First-principles data

According to r²SCAN+U, Ca$_7$MoNi$_{12}$O$_{32}$ (space group P1, triclinic) has a crystal density of 4.60 g/cm3 and a ΔE vs. competing phases of 81 meV per atom.
At the r²SCANh level, Ag$_8$Rh$_7$S$_{16}$Sb (space group Cm, monoclinic) shows a crystal density of 5.81 g/cm3 and a ΔE vs. competing phases of 39 meV per atom.
According to r2SCAN, Lu$_7$MnO$_{32}$Y$_8$ (space group P1, triclinic) has a crystal density of 6.97 g/cm3, a ΔE vs. competing phases of 75 meV per atom and an atomisation energy per atom of 6.37 eV/atom.
At the r2SCAN level, Cu$_2$Ga$_2$Sm (space group P4/nmm, tetragonal) shows a crystal density of 8.04 g/cm3, a ΔE vs. competing phases of 3 meV per atom and a density of states at the Fermi energy of 0.46 per eV per atom.
At the r2SCAN level, Ag$_2$HgSe$_3$SnTe (space group P1, triclinic) shows a crystal density of 6.31 g/cm3, a ΔE vs. competing phases of 7 meV per atom and an atomisation energy per atom of 2.68 eV/atom.
According to r²SCAN+rVV10, Tl7Bi (space group I4/mmm) has a crystal density of 11.51 g/cm3, a ΔE vs. competing phases of 1 meV per atom, an atomisation energy per atom of 2.39 eV/atom and a density of states at the Fermi energy of 0.42 per eV per atom.
According to r²SCAN+rVV10, B2 IrSc (space group Pm$\bar{3}$m, cubic) has a crystal density of 12.00 g/cm3, a ΔE vs. competing phases of -131 meV per atom, an atomisation energy per atom of 7.01 eV/atom and a density of states at the Fermi energy of 0.18 per eV per atom.
According to r2SCAN, Pd6S (space group P4/mmm) has a crystal density of 10.47 g/cm3, a ΔE vs. competing phases of 49 meV per atom, an atomisation energy per atom of 4.04 eV/atom and a density of states at the Fermi energy of 0.65 per eV per atom.
At the r²SCAN+rVV10 level, SSe$_2$Zn$_3$ (space group Cc, monoclinic) shows a crystal density of 5.00 g/cm3, a ΔE vs. competing phases of 5 meV per atom and an atomisation energy per atom of 3.13 eV/atom.
According to r2SCAN, Cr3Si-type triniobium aluminide (spin-paired calculation) has a crystal density of 7.29 g/cm3, an atomisation energy per atom of 5.95 eV/atom and a density of states at the Fermi energy of 1.518 per eV per atom. Experiment gives Nb3Al (A15, Pm-3n) a density of 7.3 g/cm³.
According to r²SCAN+rVV10, GeScSe$_3$ (space group Cmc2$_1$, orthorhombic) has a crystal density of 4.92 g/cm3, a ΔE vs. competing phases of 99 meV per atom, an atomisation energy per atom of 4.30 eV/atom and a density of states at the Fermi energy of 0.22 per eV per atom.
According to r2SCAN, GaInO$_6$Zn$_3$ (space group R3m, rhombohedral) has a crystal density of 6.11 g/cm3, a ΔE vs. competing phases of 15 meV per atom and an atomisation energy per atom of 4.19 eV/atom.
At the r2SCAN level, MgO$_8$Sc$_2$Si$_2$ (space group P2$_1$/c, monoclinic) shows a crystal density of 3.25 g/cm3, a ΔE vs. competing phases of 29 meV per atom and an atomisation energy per atom of 6.57 eV/atom.
At the r²SCAN+rVV10 level, Ag$_2$GeMgTe$_4$ (space group I$\bar{4}$, tetragonal) shows a crystal density of 5.44 g/cm3, a ΔE vs. competing phases of 26 meV per atom and an atomisation energy per atom of 3.07 eV/atom.
At the r²SCAN+rVV10 level, Pd$_5$SiTi (space group P4/mmm, tetragonal) shows a crystal density of 9.76 g/cm3, a ΔE vs. competing phases of -17 meV per atom, an atomisation energy per atom of 5.26 eV/atom and a density of states at the Fermi energy of 0.26 per eV per atom.
At the r2SCAN level, Ca7Zr4NbO16 (space group Cm) shows a crystal density of 4.51 g/cm3, a ΔE vs. competing phases of 99 meV per atom and an atomisation energy per atom of 6.51 eV/atom.
According to r²SCAN+rVV10, NbSeS (space group Pnnm) has a crystal density of 5.38 g/cm3, a ΔE vs. competing phases of 8 meV per atom, an atomisation energy per atom of 5.30 eV/atom and a density of states at the Fermi energy of 0.42 per eV per atom.
At the r2SCAN level, MgCdZn2Te4 (space group I-4) shows a crystal density of 5.14 g/cm3, a ΔE vs. competing phases of 10 meV per atom and an atomisation energy per atom of 2.53 eV/atom.
At the r2SCAN level, vanadium arsenide (space group P6$_3$/mmc, hexagonal) (spin-paired calculation) shows a crystal density of 6.92 g/cm3, an atomisation energy per atom of 4.30 eV/atom and a density of states at the Fermi energy of 0.713 per eV per atom. Experimentally, VAs (Pnma) has a density of 6.28 g/cm³.
At the r2SCAN level, In$_2$OY$_5$ (space group Pnma, orthorhombic) shows a crystal density of 5.62 g/cm3, a ΔE vs. competing phases of 90 meV per atom, an atomisation energy per atom of 4.62 eV/atom and a density of states at the Fermi energy of 0.51 per eV per atom.
According to r2SCAN, Al$_2$Cu$_3$Ti (space group P$\bar{3}$m1, trigonal) has a crystal density of 6.04 g/cm3, a ΔE vs. competing phases of 55 meV per atom, an atomisation energy per atom of 4.19 eV/atom and a density of states at the Fermi energy of 0.57 per eV per atom.
At the r²SCAN+rVV10 level, Rb2K2OBr2 (space group I4/mmm) shows a crystal density of 3.13 g/cm3, a ΔE vs. competing phases of -6 meV per atom and an atomisation energy per atom of 2.99 eV/atom.
According to r²SCAN+rVV10, I$_6$Li$_2$Sn (space group P$\bar{3}$1m, trigonal) has a crystal density of 4.77 g/cm3, a ΔE vs. competing phases of 7 meV per atom and an atomisation energy per atom of 2.54 eV/atom.
At the r2SCAN level, Ag$_7$Cu$_3$ (space group C2/m, monoclinic) (spin-paired calculation) shows a crystal density of 10.06 g/cm3, an atomisation energy per atom of 3.08 eV/atom and a density of states at the Fermi energy of 0.267 per eV per atom.